Computed values

Crystal  System  Functional  Remark  Quadrupole coupling C_Q of ¹¹⁵In [MHz]  Field-gradient asymmetry η
low-density a-InGaZnO4 model with ρ = 4.75 g·cm⁻³  In atom (neighbours O at 2.05, 2.12, 2.14 and 2.26 Å; H at 1.85 Å; nearest metal Zn at 3.09 Å; 1.85 Å from the defect) at an O vacancy holding one H (charge -1; as H on metal; the missing O was bonded to 2 In and 1 Ga; nearest metals Ga at 1.9 Å, In at 2.0 Å, In at 2.2 Å, Zn at 3.3 Å and Zn at 3.4 Å)  r²SCAN  such values missed their lab check, which had only other elements; a learned potential made the glass; the structure isn't a minimum in HSE06; metals trap two of the electrons, and in HSE06 such forms are almost never as stable as charge +1  136  0.41